DFT results

HSE predicts that a N atom occupying an O lattice site (NO) in high-temperature monoclinic BiO₄P (site 2e at 0.76 0.25 0.32) has a (1+/0) defect level above the top of the valence band of 0.80 eV, a donor ionization energy (1+/0) of 4.48 eV, an acceptor ionization energy (0/1−) of 1.70 eV and a (0/1−) defect level below the bottom of the conduction band of 3.58 eV.

r2SCAN with HSE06 band edges predicts that a Sb atom occupying a Sn lattice site (SbSn) in O₈P₂SnSrZn [P1̄] (remark: further charges may be stable) has a (1+/1−) defect level above the top of the valence band of 2.83 eV and a (1+/1−) defect level below the bottom of the conduction band of 1.69 eV.

r2SCAN+U gives the (10-10) surface of YCrTeO6 [P-31c] (ending in Cr (out of CrTe) over half a plane of O, half a plane of O, Te (out of CrTe) and Y2O4) a surface energy per unit area of 1.50 J m-2.

HSE predicts that an Al atom occupying a Zn lattice site (AlZn) in O₄SnZn₂ [Cmmm] has a (1+/0) defect level above the top of the valence band of 2.47 eV and a donor ionization energy (1+/0) of 0.01 eV.

HSE predicts that F on O's site next to Nb on Zr's site in monoclinic ZrO2 [P21/c] has an Eb (energy cost of separating the pair) for F_O¹⁺ + Nb_Zr¹⁺ ⇌ (F_O-Nb_Zr)²⁺ of -0.30 eV, an Eb (energy cost of separating the pair) for F_O¹⁺ + Nb_Zr⁰ ⇌ (F_O-Nb_Zr)¹⁺ of 0.01 eV and an Eb (energy cost of separating the pair) for F_O¹⁺ + Nb_Zr¹⁻ ⇌ (F_O-Nb_Zr)⁰ of 0.36 eV.

r²SCAN predicts that the CaNb₂O₄ (010) surface [Pbcm] (outermost layer Ca, subsurface 4 O) has an outward relaxation of surface Ca atoms relative to the slab center of -0.24 Å.

r2SCAN with HSE06 band edges predicts that a Ge atom occupying a P lattice site (GeP) in Ag₂P₃ [C2/m] (site 4i at 0.32 0 0.03, in the growth that favours it most) has a formation energy for EF in the middle of the band gap of 0.66 eV.

r2SCAN with HSE06 band edges gives Si on Al's site in BaAl2(P2O7)2 [P-1] (in the growth that favours it most) a defect formation energy of the +1 charge state for EF at the valence band edge of -2.85 eV and a defect formation energy of the -1 charge state for EF at the valence band edge of 9.74 eV.

r²SCAN gives the ScTe (101̄0) surface [P6₃/mmc] (outermost layer Te (out of Sc₂Te), subsurface 2 Sc (out of Sc₂Te) and 2 Te) a tensile surface stress τ averaged over in-plane directions of 0.6 N/m.

r2SCAN+rVV10 predicts that LaSTe₂ [Cmcm] has a dNN(La–S) of 2.87 Å and a shortest Te–Te distance of 3.01 Å.

r²SCAN predicts that the La₂MgO₄ (010) surface [Cmce] (outermost layer O, subsurface La) has an outward relaxation of surface O atoms relative to the slab center of -0.01 Å.

r²SCAN predicts that the Co₂InY₂ (010) surface [Cmmm] (outermost layer half a layer of In, subsurface Y) has a tensile surface stress τ averaged over in-plane directions of 0.6 N/m.